{"compound": "NbP", "space_group": "I41md", "system": "free-standing 1.09 nm thick (112) film, 10 atomic layers, unlike faces with the top one Nb-terminated, with 3.4 F atoms/nm² adsorbed in an ordered layer on the top face", "method": "DFT (r2SCAN)", "remark": "magnetic here, unlike the bulk, perhaps spuriously", "adsorbate height h_F measured from the film's topmost atom [angstrom]": 1.41, "minimum distance between adsorbed F and its nearest Nb neighbor [angstrom]": 2.16}